{"compound": "α-Al₂O₃", "space_group": "R3̄c", "system": "Oᵢ, net spin 1 μB at charge -1 and 0 μB at charge -2", "method": "HISS", "remark": "one charge is never the lowest (negative U); this method missed its lab check", "(2-/-) double acceptor level above the valence band [eV]": 4.32, "(2-/-) double acceptor level below the conduction band [eV]": 5.13}